Q: What does HSE give for the (112̄0) facet of Pd-Au compound PdAu₂ (space group #166) (4.3 Å film)?
A: The work function is 5.18 eV.

Task: estimate the r²SCAN+rVV10 result for the (110) surface of RuPdZnGa (space group F-43m) (6.4 Å film).
Answer: work function 4.88 eV

Task: estimate the r²SCAN+rVV10 result for the (100) facet of Pt-Au-Ag compound Pt₂AuAg₈ (space group #12) (21.0 Å film).
Answer: work function 4.95 eV

Task: estimate the r²SCAN result for the (101̄0) facet of V₂CrB₆ (vanadium chromium boride) (space group #191) (17.8 Å film) (remark: doubtful).
Answer: work function 5.37 eV

Task: estimate the r²SCAN-L result for a two-dimensional structure of Nb₂WS₆ (niobium tungsten sulfide) (space group #12) (1 layer).
Answer: work function 5.55 eV

Task: estimate the r²SCAN result for the (001) facet of La-Pb compound LaPb (space group #141) (22.1 Å film).
Answer: work function 2.87 eV

Task: estimate the r²SCAN result for the (101) facet of Co-In compound CoIn₂ (space group #140) (10.5 Å film).
Answer: work function 4.37 eV

Task: estimate the HSEsol result for the (001) facet of MgPd₂As (magnesium palladium arsenide) (space group #62) (5.6 Å film).
Answer: work function 4.62 eV

Q: What does HISS give for the (100) facet of Mo-Ru-Ni compound Mo₂RuNi (space group #139) (7.6 Å film)?
A: The work function is 4.44 eV.

Task: estimate the HSE result for the (101̄0) facet of BaLa₂Se₃ (barium lanthanum selenide) (space group #164) (7.5 Å film).
Answer: work function 3.34 eV

Q: What does GGA-PBEsol give for the (112̄0) facet of Pt-Au-Cu compound Pt₂AuCu (space group #194) (4.1 Å film)?
A: The work function is 5.13 eV.

Task: estimate the GGA-PBEsol result for the (110) facet of CNNbTi (space group #109) (7.7 Å film).
Answer: work function 3.56 eV

Q: What does GGA-PBEsol give for the (101) facet of BaFe₂Si₂ (barium iron silicide) (space group #139) (15.2 Å film)?
A: The work function is 3.73 eV.

Task: estimate the DFT-LDA result for the (010) facet of Sc-Pt-Ga compound ScPtGa (space group #62) (8.7 Å film).
Answer: work function 4.31 eV

Q: What does r²SCAN+SOC give for a sheet of PdV2S2Se4 (space group C2/m) (1 layer)?
A: The work function is 5.46 eV.

Task: estimate the r²SCAN result for the (111) facet of Hf₆In₂S (hafnium indium sulfide) (space group #225) (15.8 Å film).
Answer: work function 4.03 eV

Task: estimate the GGA-PBEsol result for the (001) facet of Nb-Mo-Pt compound Nb₆Mo₅Pt (space group #71) (13.5 Å film).
Answer: work function 4.68 eV

Q: What does GGA-PBEsol give for a (110) film of PtGe2 (about 11 Å thick, with Ni for the outermost Pt)?
A: The work function is 4.69 eV.

Task: estimate the HSE result for the (100) facet of V₃PtN (vanadium platinum nitride) (space group #12) (17.6 Å film).
Answer: work function 4.90 eV

Task: estimate the GGA-PBEsol result for the (001) facet of Sr₂AlO₄ (strontium aluminum oxide) (space group #139) (18.7 Å film).
Answer: work function 4.24 eV

Task: estimate the HSE result for the (100) facet of Y-Zn-Ga compound YZn₂Ga₂ (space group #139) (10.1 Å film).
Answer: work function 4.13 eV

Task: estimate the r²SCAN result for the (0001) facet of Ru-Rh compound Ru₂Rh (space group #164) (12.8 Å film).
Answer: work function 5.01 eV

Q: What does HSE03 give for a (010) thin film of Ti-Ru-Al compound TiRu₃Al₂ (about 13 Å thick ({110} on the underlying cubic axes))?
A: The work function is 4.75 eV.

Q: What does HSE give for the (112̄0) facet of In₂AlN₃ (indium aluminum nitride) (space group #164) (7.9 Å film) (remark: doubtful)?
A: The work function is 4.82 eV.

Q: What does HSE give for the (110) facet of Ta-Pd-Zn compound TaPd₂Zn (space group #123) (6.0 Å film)?
A: The work function is 4.28 eV.

Task: estimate the rev-vdW-DF2 result for the (100) facet of Y-Sc-Ag compound YScAg₄ (space group #65) (5.1 Å film).
Answer: work function 3.74 eV

Task: estimate the DFT-LDA result for the (110) surface of Sc2Cu2Sn (space group Cmmm) (3.9 Å film).
Answer: work function 3.79 eV

Q: What does r²SCAN+rVV10 give for the (110) facet of Ta-Ni-Ga compound TaNi₂Ga (space group #225) (10.4 Å film)?
A: The work function is 4.63 eV.

Q: What does r²SCAN+SOC give for the (11-20) surface of IrB (space group P-6m2) (13.6 Å film)?
A: The work function is 5.40 eV.

Q: What does r²SCAN give for a (110) thin film of Y-Ni-In compound Y₂NiIn (about 7 Å thick (on the ordered crystal's own axes), with Al for the outermost In)?
A: The work function is 3.35 eV.

Q: What does r²SCAN+rVV10 give for the (100) facet of BiCa₂OSbSr₂ (space group #107) (7.1 Å film)?
A: The work function is 3.39 eV.

Q: What does r²SCAN give for the (001) facet of Rh-Ni compound Rh₄Ni (space group #71) (13.2 Å film)?
A: The work function is 4.79 eV.